BaSr8Ca4, (100)-oriented film, thickness t ≈ 7 Å (ordered-cell indices) / HSE06 hybrid DFT / work function: 2.62 eV
Mo2Rh2Pt5(1 0 0) surface (space group C2/m), 12.4 Å thick / r2SCAN meta-GGA / work function: 5.03 eV
VCrMnGe(1 1 0) surface (space group F-43m), 6.1 Å thick / r2SCAN meta-GGA (remark: doubtful) / work function: 4.66 eV
cobalt (Co), (0001)-oriented film, about 10 Å thick, with iron in place of the outermost cobalt / r2SCAN meta-GGA / work function: 5.06 eV